## bare silicon (001) wafer surface, 2×1 reconstructed, reaction SiHCl3(g) → SiCl3* + H* (dissociative adsorption; SiCl3 goes to the Ge atom and H to the Si atom) at neighbouring atoms of two dimers in one row (bare Si and bare Ge), 2.36 nm² supercell
r²SCAN+rVV10 results
remark: this method missed its lab check on barriers; the path was followed in a higher electronic state
activation barrier (from the adsorbed state): 0.38 eV
transition-state energy (relative to the separated reactants): -0.02 eV
reverse barrier: 2.03 eV
overall barrier (largest rise from any state to a later one): 0.38 eV

## beta-Si₃N₄, Fe_Si, orientation-averaged, defect charge -2, spin moment 4 μB, neglecting scattering by free electrons and holes
HSE06 (partly with r²SCAN force constants) + T-matrix and Boltzmann transport results
remark: the same calculation in r2SCAN missed its lab check on dopants that give free carriers; the defect's scattering is probably a little low; leaves out scattering by the defect's spin or reorientation; may not be converged in the phonon mesh; this method makes the pure crystal's conductivity far too high; a defect's relative effect may be much too large
threshold defect concentration (lowering the lattice thermal conductivity at 300 K by 10%): 2.5e+18 cm⁻³
threshold defect concentration (lowering the lattice thermal conductivity at 300 K by 50%): 3.9e+19 cm⁻³